Calculated properties

formula; symmetry; system; functional; remark; result; expt.
rutile-type calcium bromide(001) surface; -; slab thickness = 8.8 Å; r2SCAN meta-GGA; -; E_vac − E_CBM 1.9 eV; -
ordered BiI₀.₇₅Br₀.₂₅; Cm; Pb-for-Bi substitution (PbBi) (site 3 of 4), 1/12 substitution; BLYP+D3; doubtful: it includes the strain energy of another functional's geometry; energy of substitution -0.4 eV; -
SnCSi14; P-42m; neutral Si vacancy (site 2 of 5), 32-atom cell, from the pure elements; MACE-MPA-0 (machine-learned potential); -; defect formation enthalpy ΔHf 2.1 eV; -
ordered Sn₀.₀₆₂₅Si₀.₄₃₇₅Ge₀.₅; P1; neutral Si vacancy (VSi) (site 6 of 7), 32-atom cell, chemical potentials of the pure elements; DFT (PBEsol); doubtful: it includes the strain energy of another functional's geometry; defect formation enthalpy ΔHf 1.9 eV; -
MoSeTe; P3̄m1; nanosheet, 2-layer-thick film; HSE06@PBE; -; calculated band gap 1.4 eV; -
zinc telluride (ZnTe); -; -; DFT (PBE); -; "cell length a 6.180 Å; density ρ 5.431 g/cm^3; average nearest-neighbor distance 2.676 Å; smallest interatomic separation 2.676 Å"; a = 6.1 Å (cubic), density = 5.636 g/cm³ (cubic, single crystal, 298 K)
Fe₂PtNi(010) surface; C2/m; slab thickness = 5.4 Å; DFT (PBE); -; E_vac − EF 4.5 eV; -
ordered BeHf₀.₂₅Ti₀.₇₅Si; P2/m; neutral Si vacancy (VSi) (site 2 of 2), supercell size: 24 atoms; DFT (PBEsol); -; "mean radial displacement of the defect's first coordination shell (positive outward) -0.190 Å; max. displacement of host atoms 0.210 Å"; -